We ran DFT (PBEsol) on the (1 0 0) surface of epsilon-Ag₃Sn (space group Pmmn) (7.2 Å thick film) and found that its work function is 4.49 eV.